First-principles data

O vacancy decorated with 2 H atoms near the amorphous HfO₂/amorphous Al₂O₃ interface, in the amorphous Al₂O₃, 0.1 Å away from interface 1 by r2SCAN (remark: one site in one model; a lower structure may be missing; includes a wider rearrangement of the stack; not checked against measurements) => binding energy (positive if bound) relative to 2 free H atoms (charge +2 before and after) 4.53 eV
V_Si + 2 H near the HfO₂/Si(001) interface, at a depth of 3.1 Å in Si, measured from interface 1 between its upper (001) face and HfO₂ by r2SCAN (remark: one site in one model; includes a wider rearrangement of the stack; the carrier is trapped on other atoms nearby; not checked against measurements) => binding energy (positive if bound) relative to 2 free H atoms (charge +1 before and after) 5.26 eV
O vacancy decorated with 2 H atoms near the amorphous HfO₂/amorphous InGa₃Zn₂O₈ interface, in the amorphous InGa₃Zn₂O₈, 1.4 Å away from interface 1 by HSE06 (remark: one site in one model; includes a wider rearrangement of the stack; a lower structure may be missing; the passivant doesn't stay bonded at the defect; not checked against measurements) => binding energy (positive if bound) relative to 2 free H atoms (charge +2 before and after) 4.28 eV, binding energy (positive if bound) relative to 2 free H atoms (Fermi level at the VBM of amorphous InGa3Zn2O8) 11.05 eV, binding energy (positive if bound) relative to 2 free H atoms (Fermi level at mid-gap of amorphous InGa3Zn2O8) 8.19 eV, binding energy (positive if bound) relative to 2 free H atoms (Fermi level at the CBM of amorphous InGa3Zn2O8) 5.33 eV
O vacancy with added 2 H near the interface of Al-doped HfO2/SiO2 on Si(001), 0.5 Å into the amorphous SiO2 from interface 2, the first interface of SiO2 with HfO2 by HSE06 (remark: one site in one model; not checked against measurements) => binding energy (positive if bound) relative to 2 free H atoms (charge 0 before and after) 4.69 eV, binding energy (positive if bound) relative to 2 free H atoms (Fermi level at the VBM of Si) 4.69 eV, binding energy (positive if bound) relative to 2 free H atoms (Fermi level at mid-gap of Si) 4.69 eV, binding energy (positive if bound) relative to 2 free H atoms (Fermi level at the CBM of Si) 4.69 eV